Calculated properties

Zn$_{3}$AuRh$_{2}$ (space group #65) | r2SCAN meta-GGA | energy of formation: -0.43 eV/atom
BiIn$_{6}$Sb$_{2}$Te$_{2}$Se (space group #12) | DFT (PBEsol) | energy of formation: -0.18 eV/atom